Computed values

PBEsol predicts that the (010) surface of Ge5Si [P21/m] (4.0 Å film, hydrogen-capped) has a valence band maximum below the vacuum level of 4.89 eV.
r2SCAN+SOC predicts that the (11-20) surface of CaPb2Te3 [No. 164] (film 11.3 angstroms in thickness) has a valence band maximum below the vacuum level of 4.59 eV.
PBEsol+D3(BJ) predicts that the (11-20) surface of ordered Mg0.25Hg0.75Te [No. 160] (film 6.9 angstroms in thickness) has a valence band maximum below the vacuum level of 5.03 eV.
HISS gives the (10-10) surface of MgVN2 [No. 166] (film 6.7 angstroms in thickness) (remark: doubtful: this k-mesh is coarse for a metal) a valence band maximum below the vacuum level of 4.99 eV.
HSE06 gives the (010) surface of ordered Mg0.25Zn0.75S0.25Se0.75 [No. 8] (film 10.0 angstroms in thickness) a valence band maximum below the vacuum level of 6.56 eV.
LDA predicts that the (010) surface of InSb2Se [No. 2] (film 14.0 angstroms in thickness) has a valence band maximum below the vacuum level of 4.98 eV.
LDA predicts that the (110) surface of chalcopyrite CuBSe2 [No. 122] (film 3.7 angstroms in thickness) has a valence band maximum below the vacuum level of 5.86 eV.
HISS gives the (11-20) surface of YAgS2 [No. 156] (film 10.0 angstroms in thickness) a valence band maximum below the vacuum level of 5.95 eV.